We ran PET-OMat-S (machine-learned potential) on MnV₁₁ in Immm, orthorhombic and found that its softest optical mode frequency at q = 0 (negative if unstable) is 140.0 1/cm.

When Cd4SSe2Te in I-42m is calculated with PET-OMat-S (machine-learned potential), the softest optical mode frequency at q = 0 (negative if unstable) is 41.44 1/cm.

When ordered Mg₀.₄Cd₀.₆S₀.₈Te₀.₂ in R3m, rhombohedral is calculated with PET-OMat-S (machine-learned potential), the softest optical mode frequency at q = 0 (negative if unstable) is 27.44 1/cm.

We ran PBEsol on Ni₆TiP in P4/mmm, tetragonal and found that its softest optical mode frequency at q = 0 (negative if unstable) is 137.5 1/cm.

We ran MACE-MPA-0 (machine-learned potential) on Pd₃Pt₄Fe in I4/mmm, tetragonal and found that its softest optical mode frequency at q = 0 (negative if unstable) is 75.24 1/cm.

When CrNb4 in I4/m is calculated with MACE-MPA-0 (machine-learned potential), the softest optical mode frequency at q = 0 (negative if unstable) is 137.3 1/cm.

When Sn₂AuPdAg₂ in P4/nmm, tetragonal is calculated with PET-OMat-S (machine-learned potential), the softest optical mode frequency at q = 0 (negative if unstable) is 16.19 1/cm.

When CuPt₅ in Cmmm, orthorhombic is calculated with SevenNet-l3i5 (machine-learned potential), the softest optical mode frequency at q = 0 (negative if unstable) is 93.67 1/cm.